DFT results

Task: estimate the r2SCAN-D4/SMD//B3LYP-D4 result for the aqueous-phase reaction between NH2OH and SiH2(OH)(PH2) forming SiH2(OH)(ONH2) and PH3 (1 mol dm⁻³ in pure water, undissociated forms, no explicit solvent) (remark: checked against only a few measurements).
Answer: Gibbs free energy change for the reaction at 25 °C -72.3 kJ mol⁻¹

Q: What does ωB97M-V/SMD//B3LYP-D4 give for the aqueous-phase reaction between HF and SiF3(CH2NH2) forming CH3(NH2) and SiF4 (1 mol dm⁻³ in pure water, undissociated forms, no explicit solvent) (remark: checked against only a few measurements; the continuum hydrates HF too weakly)?
A: The Gibbs free energy change for the reaction at 25 °C is -116.0 kJ mol⁻¹ and the ΔE_elec of reaction is -115.4 kJ mol⁻¹.

Task: estimate the LC-ωPBE-D3(BJ)/SMD//B3LYP-D4 result for the reaction in water with HF and ZrF3(OSi(OH)3) as reactants and Si(OH)4 and ZrF4 as products (1 mol dm⁻³ in pure water, undissociated forms, no explicit solvent) (remark: checked against only a few measurements; the continuum hydrates HF too weakly).
Answer: Gibbs free energy change for the reaction at 25 °C -39.8 kJ mol⁻¹

Q: What does ωB97M-V/C-PCM//B3LYP-D4 give for the aqueous reaction HOOCCOOH + Ge(OH)3(OSiH3) → Ge(OH)3(OC(O)(C(O)(OH))) + SiH3(OH) (1 mol dm⁻³ in pure water, undissociated forms, no explicit solvent) (remark: checked against only a few measurements)?
A: The Gibbs free energy change for the reaction at 25 °C is 9.9 kJ mol⁻¹.